Cs2CoMnSe4 (space group C2/c)
functional: r²SCAN+rVV10
energy above hull: 17 meV/atom